HSE06 on r2SCAN geometries gives an O atom (bonded to 1 In, 1 Ga and 2 Zn; to 2 In, 1 Ga and 1 Zn without the defect; 2.69 Å from the defect) at interstitial H (charge -1; as a hydroxyl; nearest metals Zn at 2.4 Å, Ga at 2.7 Å, In at 2.8 Å, In at 2.9 Å and Zn at 3.3 Å) in glassy InGaZnO4 (remark: such values missed their lab check; a learned potential made the glass; metals trap two of the electrons, and in HSE06 such forms are almost never as stable as charge +1; includes a lasting rearrangement of the glass) a nuclear quadrupole coupling constant C_Q of ¹⁷O of -3.13 MHz.